First-principles data

Formula	Symmetry	Theory	Result
K₂Zn₂SbAs	P6̄m2, no. 187	r²SCAN+rVV10	Bader volume averaged over K sites 22.1 Å3; Bader volume averaged over Zn sites 21.6 Å3; Bader volume averaged over Sb sites 43.0 Å3; Bader volume averaged over As sites 38.6 Å3
CuRhSiS₄	Imma, no. 74	DFT (r2SCAN)	minimum Cu–S interatomic distance 2.25 angstrom; minimum Si–S interatomic distance 2.28 angstrom; minimum Rh–S interatomic distance 2.36 angstrom
UPuRuPd	F-43m	DFT (r2SCAN)	Drude plasma frequency 1.19 eV; root-mean-square Fermi velocity 1.54 ×10⁵ m/s; interconnect figure of merit ρλ 63.1 ×10⁻¹⁶ Ω m²
Tl₃Cr₂Cl₉	P6₃/mmc, no. 194	r²SCAN+U+rVV10	abs(m_spin) on Cr (SOC) 2.67 Bohr magnetons
TiNiPd	C2/m, no. 12	DFT (r2SCAN)	ε_1 at 633 nm 15; imaginary dielectric function ε_2(633 nm) 21
Cu2O(SeO3)	P21/c	DFT (r2SCAN)	V_zz(Se) -37.1 ×10²¹ V/m²; η_Q(Se) 0.10
Ba₂Cu₂HfS₅	C2/m, no. 12	DFT (r2SCAN)	average electron effective mass 0.55 m0
C₁₈H₁₀F₁₂I₂N₂	P1̄, no. 2	r²SCAN+rVV10	average net Bader charge per C atom 0.52 e; average net Bader charge per H atom 0.07 e; average net Bader charge per N atom -1.31 e; average net Bader charge per I atom 0.24 e; average net Bader charge per F atom -0.67 e